Computed values

| Crystal | Space group | Case | Theory | Remark | Result |
|---|---|---|---|---|---|
| GeSi4C(11-20) surface | P3m1 | 7.2 Å slab | LDA | doubtful: it includes the strain energy of another functional's geometry | surface energy per unit area 1.06 J m-2 |
| Fe4Ni3PdB8 | Cm | - | r2SCAN | - | formation energy from the elements -0.15 eV atom⁻¹ |